DFT results

Compound & Symmetry & System & lab value & Functional & Remark & CBM effective mass [m₀] \\
\hline
Pb3STeSe & No. 12 & (100) biaxial strain, ε = -2.4% & - & r²SCAN & - & 0.15 \\
Rb2ZnSnTe4 & No. 121 & -1.5% strain along the [001] axis, no transverse cell relaxation & - & r²SCAN & - & 0.34 \\
C6H8Cl2N2Pd & No. 13 & - & - & BEEF-vdW & - & 1.77 \\
SnTiPt2Se8 & No. 10 & - & - & HSE06 & - & 0.35 \\
ordered CaCd0.5Zn0.5OS & No. 156 & - & - & r2SCAN+rVV10 & - & 0.33 \\
AgGaS2 & No. 156 & under uniaxial strain of +1.5% in the [11-20] direction & - & GLLB-SC & doubtful: the cells may differ in a second way, such as a distortion that only some of them made, so their differences needn't come from the stated change & 0.39 \\
InGaZnO4 & No. 160 & (11-20) biaxial strain, ε = +3% & unstrained InGaZnO4 (amorphous): electron mass = 0.34 m_e & BLYP & - & 0.14 \\
zircon-type YbAsO4 & - & +3% strain along the [001] axis, no transverse cell relaxation & - & r²SCAN & - & 0.43 \\
Ca3WO6 & P21/c & +2.4% uniaxial strain along [100] & - & r²SCAN & - & 1.15 \\
CF4 & No. 36 & under an applied pressure of 2 GPa & - & HSE06+D3 & - & 0.65 \\
ordered In0.6Sc0.4N & No. 12 & under uniaxial strain of +3% in the [001] direction & - & r²SCAN & - & 0.19 \\
2H-ScCuO2 & - & under uniaxial strain of +1.5% in the [0001] direction & - & HLE17 & - & 0.73 \\
ZnAl2O4 spinel & Fd-3m & +1% uniaxial strain along [110] & - & PBEsol & - & 0.34 \\
GeHfO3 & No. 160 & - & - & rSCAN & - & 0.66 \\
Pb4SnSe2Te3 & No. 44 & (010) in-plane biaxial strain of +4.5%, no out-of-plane cell relaxation & - & r²SCAN & - & 0.18 \\
face-centered cubic Ar & - & - & electron mass = 0.45 m_e (solid, from Wannier series of CH3I impurity, impurity exciton spectra) & rVV10 & - & 0.54 \\